Task: estimate the r2SCAN result for the (100) surface of RhSnTe (P21/c, no. 14) (t_film = 11.8 Å).
Answer: ionisation energy 4.96 eV

Q: What does HSE12 give for the (10-10) surface of ordered PbS0.5Se0.25Te0.25 (R-3m, no. 166) (t_film = 6.2 Å)?
A: The ionisation energy is 4.94 eV.

Q: What does HSE06 give for the (100) surface of BaZnO2 (barium zinc oxide) (Pna21, no. 33) (t_film = 9.5 Å)?
A: The ionisation energy is 3.49 eV.

Q: What does WC give for the (001) surface of scheelite-type CaMoO4 (I41/a) (11.3 Å film)?
A: The ionisation energy is 7.37 eV.

Q: What does r2SCAN+D3(BJ) give for the (11-20) surface of Cd4ZnSe5 (R3m) (6.3 Å film)?
A: The ionisation energy is 5.89 eV.

Q: What does HISS give for the (010) surface of CaZrO3 (calcium zirconium trioxide) (Cmcm, no. 63) (t_film = 10.3 Å)?
A: The ionisation energy is 4.42 eV.

Task: estimate the r2SCAN+rVV10 result for the (100) surface of CsIO3 (caesium iodate) (Pmn21, no. 31) (t_film = 13.1 Å).
Answer: ionisation energy 6.28 eV

Task: estimate the r2SCAN+rVV10 result for the (100) surface of K2LiScCl6 (I4/m) (10.3 Å film).
Answer: ionisation energy 7.22 eV

Q: What does LDA give for an atomically thin sheet of SnZnS2 (Cm, no. 8) (2 monolayers) (remark: doubtful)?
A: The ionisation energy is 6.14 eV.

Task: estimate the r2SCAN+D3(BJ) result for an atomically thin sheet of Y2GeCl2 (R-3m, no. 166) (2 monolayers).
Answer: ionisation energy 4.41 eV

Task: estimate the PBEsol result for the (001) surface of NaAsS2 (C2/c, no. 15) (t_film = 8.2 Å).
Answer: ionisation energy 4.89 eV

Task: estimate the rev-vdW-DF2 result for an atomically thin sheet of ordered W0.2Mo0.8SSe (Cm, no. 8) (2 monolayers) (remark: doubtful).
Answer: ionisation energy 5.61 eV

Q: What does HSE06 give for the (010) surface of Ga2Al2AsSb3 (Cm) (10.7 Å film)?
A: The ionisation energy is 5.16 eV.

Task: estimate the vdW-DF3-opt2 result for a (010) film of Mg2BN2Br (about 10 Å thick, with Ga for the outermost B).
Answer: ionisation energy 5.22 eV

Task: estimate the rVV10 result for an atomically thin sheet of Ta2Cr2O11 (R-3m, no. 166) (1-layer-thick film).
Answer: ionisation energy 8.45 eV

Task: estimate the HISS result for the (110) surface of La2OSe2 (Cmc21) (16.1 Å film).
Answer: ionisation energy 5.71 eV

Q: What does HSE06 give for the (100) surface of Mg2AgGaS4 (I-42m, no. 121) (t_film = 5.7 Å)?
A: The ionisation energy is 6.83 eV.

Q: What does r2SCAN+rVV10 give for the (110) surface of Ga2V2O7 (C2/m) (9.7 Å film)?
A: The ionisation energy is 4.74 eV.

Task: estimate the TASK result for the (110) surface of MgPb4S4Se (C2/m, no. 12) (t_film = 11.6 Å).
Answer: ionisation energy 4.78 eV

Task: estimate the PBEsol result for the (001) surface of Si (elemental silicon) (C2/m, no. 12) (12.5-Å-thick slab passivated with hydrogen).
Answer: ionisation energy 4.44 eV

Q: What does HSE06 give for an atomically thin sheet of TlAsS2 (P-1, no. 2) (1-layer-thick film)?
A: The ionisation energy is 5.38 eV.

Q: What does r2SCAN+rVV10 give for the (100) surface of NiSi2P3 (Imm2, no. 44) (t_film = 7.0 Å)?
A: The ionisation energy is 5.52 eV.

Task: estimate the PBEsol result for the (001) surface of ScBiO3 (P21/c) (7.5 Å film).
Answer: ionisation energy 5.77 eV

Q: What does r2SCAN+rVV10 give for the (001) surface of Ni2PtF8 (C2/m, no. 12) (t_film = 4.2 Å) (remark: not the ground state)?
A: The ionisation energy is 7.32 eV.